Calculated properties

| compound | space group | system | method | remark | result |
|---|---|---|---|---|---|
| GeSi₃ | P4̄m2 | O interstitial, chemically ordered alloy, growth conditions giving the lowest formation energy, Δμ(O) = -4.53 eV with respect to elemental O | r2SCAN with HSE06 band edges | a lower state may be missing; not checked against measurements | defect formation energy ΔHD,q (q = 0, EF = EV) 1.70 eV; defect formation energy at mid-gap 1.70 eV |
| amorphous In-Ga-Zn oxide (In:Ga:Zn = 4:2:3) | - | O atom (bonded to 2 In and 2 Zn; 3.29 Å from the defect) at interstitial H (charge +1; as a hydroxyl; nearest metals Zn at 2.4 Å, In at 2.4 Å, In at 2.7 Å, In at 2.8 Å and In at 3.0 Å) | HSE06 on r2SCAN geometries | such values missed their lab check; a learned potential made the glass | oxygen-17 quadrupolar coupling C_Q -1.96 MHz |
| germanium | Fd3̄m | B_Ge at the (111) extrinsic stacking fault, q = 0, incl. its charge carrier as under heavy doping, this site minus the bulk site | PBEsol on rescaled r2SCAN geometries (VASP) | not checked against measurements | segregation energy in a cubic-stacked layer 1.2 Å from the fault centre 0.002 eV; site energy at 2.0 Å from the fault center (hexagonal stacking) 0.047 eV |
| reaction of adsorbed NH₃ with adsorbed O to give adsorbed NH₂ and adsorbed OH on Ru(0001) pre-covered with 11.8 O atoms per nm² | - | surface cell area 1.02 nm² | optB88-vdW//rev-vdW-DF2 | the same calculation in rev-vdW-DF2 missed its lab check on clean surfaces' barriers | E_act vs. separately adsorbed reactants 1.84 eV; Ea,rev (from separately adsorbed products) 0.91 eV; transition-state destabilization relative to the clean surface, both energies referenced to the gas (positive = less stable) 1.41 eV |
| gas-phase reaction TeH(nPr) → TeH2 + propene | - | - | PBE0-D3(BJ) | not checked against measurements | ΔrH(298 K) 94.5 kJ/mol; entropy of reaction, ΔS_rxn (T = 298 K, P = 1 bar) 151 J/(mol K) |
| zirconium(IV) oxide | P4₂/nmc | tetragonal structure, in shear on (010) along [001], other stresses relaxed | r2SCAN | - | shear-induced dilatation at 5.7% shear strain 0.6 %; shear-induced dilatation at 6.1% shear strain 0.7 %; shear-induced dilatation at 7% shear strain 1.0 % |
| titanium | P6₃/mmc | midpoint of the 1/3[11̄00](0001) slip path, short supercell | r2SCAN | rough | normal displacement across the fault (positive for expansion) 0.08 Å |
| amorphous SiOCN containing 11 atomic percent hydrogen (modeled as Si₄₀O₄₀N₁₈C₁₀H₁₄) | - | reaction Si-N + H2O → Si-OH + H-N of one molecule with one Si-N bond, one site chosen for a low TS energy: bond length 1.68 Å, Si under attack bound to 3 O and 1 N, departing N bound to 1 H and 2 Si at 118° and 125° from the bond | rev-vdW-DF2 on r2SCAN+rVV10 geometries | not checked against measurements; the glass is a bond-switching model | energy of the pre-reaction complex relative to the gas-phase molecule and the bare glass -0.58 eV |